{"formula": "PaOBr2", "sg": "R3m", "xc": "r2SCAN+rVV10", "distance between the nearest protactinium and oxygen atoms [Å]": 2.21, "distance between the nearest protactinium and bromine atoms [Å]": 3.08}